First-principles data

Crystal & Case & Functional & Remark & Quadrupole coupling C_Q of ¹⁷O [MHz] \\
\hline
low-density a-InGaZnO$_4$ (ρ = 4.75 g/cm³) & O atom (bonded to 2 In and 1 Ga; 3.94 Å from the defect) at an O vacancy (charge +2; the missing O was bonded to 2 In and 1 Ga; nearest metals Ga at 1.7 Å, In at 2.5 Å, In at 2.7 Å, Zn at 3.1 Å and In at 3.4 Å) & LAK on r2SCAN geometries & such values missed their lab check; a learned potential made the glass & 4.12 \\
amorphous In-Ga mixed oxide with a molar In-to-Ga ratio of 1:5 & O atom (bonded to 3 Ga; 2.73 Å from the defect) at an O vacancy holding two H (charge +2; as one H on metal and a hydroxyl; the missing O was bonded to 3 Ga; nearest metals Ga at 2.0 Å, Ga at 2.2 Å, Ga at 2.6 Å, Ga at 3.2 Å and Ga at 3.4 Å) & HSE06 on r2SCAN geometries & such values missed their lab check; a learned potential made the glass & 5.48 \\